[PBEsol] WC-type vanadium nitride, (11-20)-oriented surface, 6.8 Å film: surface energy = 3.66 J/m²
[PBE] rutile HfO2 (space group P42/mnm), (001) surface, 6.4 Å film (remark: doubtful: it includes the strain energy of another functional's geometry): surface energy = 1.71 J/m²
[revPBE] orthorhombic TaWMo (space group Fmm2, No. 42), (100)-oriented surface, 6.4 Å film (remark: doubtful: it includes the strain energy of another functional's geometry): surface energy = 3.57 J/m²
[PET-OMat-S (machine-learned potential)] fluorite-type PtAl2 (space group Fm-3m), (111) surface, 10.2 Å film: surface energy = 1.06 J/m²